Computed values

monoclinic LuGaNb2O8 (space group Cm) by EV93 (remark: doubtful) -> hole mass (harmonic mean over directions) 2.691 m_e
YZr2Cu (space group P4mm) by HSE06 -> lowest optical phonon at the zone centre (negative if imaginary) 86.14 cm⁻¹
trigonal MgZn2SeTe2 (space group P3m1), +2.4% [0001] uniaxial strain by LDA -> energy relative to the unstrained cell 3.653 meV/atom, uniaxial stress, positive in tension 1.923 GPa
tetragonal MgMnNi4Au2N2 (space group I4/mmm), under biaxial strain of -1% in the (100) plane by r2SCAN (remark: not the ground state; without LO-TO splitting) -> highest zone-center phonon frequency 659 cm⁻¹
hexagonal KInO2 (space group P6_3/mmc), under biaxial strain of +2% in the (11-20) plane by r2SCAN -> lowest optical phonon at the zone centre (negative if imaginary) 48.79 cm⁻¹, mean electronic relative permittivity 3.606, long-wavelength refractive index (mean over directions) 1.899
orthorhombic ZrGe (space group Cmcm), under biaxial strain of -1.5% in the (001) plane by HSE06 (remark: without LO-TO splitting) -> highest zone-center phonon frequency 261 cm⁻¹
trigonal Al3NPAs (space group P3m1) by WC -> formation energy -0.50 eV per atom
half-Heusler YPdSb, under biaxial strain of -2.4% in the (001) plane by MS1 -> calculated band gap 0.23 eV
monoclinic SrZnP (space group C2/m) by LDA -> calculated band gap 0.52 eV
D03 Fe3Si, -1.6% [001] uniaxial strain by HISS -> net magnetic moment 2.09 μB per atom [experimental value: unstrained Fe3Si (D0_3, Fm-3m): saturation moment per atom 1.15 μB (polycrystal, 300 K, MPMS magnetometry)]
rhombohedral CaAu2Al (space group R-3m) by HSE06 -> density of states within about 0.2 eV of the Fermi level 0.370 states/eV per atom, mean Fermi velocity 9.445 10⁵ m/s
Ti4Bi2Sb5As (space group Amm2), -2.4% biaxial strain in the (010) plane by r2SCAN -> lattice constant a 5.701 Å, lattice constant b 9.636 Å, lattice constant c 9.200 Å, density 8.498 g/cm³, mean distance to the nearest neighbour 2.841 Å, shortest distance from Bi to its first shell of neighbours 2.788 Å
cubic AgCr4NiSe8 (space group F-43m) by PBEsol (remark: doubtful; without LO-TO splitting) -> highest zone-center phonon frequency 275 cm⁻¹
tetragonal CdIn3Ga8 (space group P-4m2) by PET-OMat-S (machine-learned potential) -> volume 22.1 Å³ per atom
PtNi2Ge4 (space group R-3m) by r2SCAN -> volume 15.3 Å³ per atom
trigonal NaLiBe2Sb2 (space group P-3m1), +1.2% [11-20] uniaxial strain by AM05 -> calculated band gap 0.73 eV
tetragonal ZrVAl2 (space group I4/mmm), cell parameters taken from TiVAl2 by PBEsol (remark: without LO-TO splitting) -> highest zone-center phonon frequency 371 cm⁻¹
Mg2ZnCd2S5 (space group Imm2) by PBEsol -> mean electronic relative permittivity 5.282, long-wavelength refractive index (mean over directions) 2.298
CdZn3SeTe3 (space group Amm2) by TASK -> mean electron effective mass 0.17 electron masses
Y2Se3 (space group P-3m1) by LDA -> calculated smallest direct gap 1.418 eV
orthorhombic Ge3Si3C2 (space group Pmm2) by GFN1-xTB (tight binding) -> lowest optical phonon at the zone centre (negative if imaginary) 78.26 cm⁻¹
cubic Dy2CuAu (space group Fm-3m), under +4.5% shear between [110] and [001] by WC -> calculated band gap 0.00 eV
MgZrMn4 (space group F-43m) by r2SCAN -> volume 13.4 Å³ per atom
NbWTiC3 (space group P3m1) by BEEF-vdW -> volume 13.5 Å³ per atom